{"compound": "Ge4TeSe3", "space_group": "R3m", "method": "PBE", "cell volume per atom [Å3/atom]": 25.1}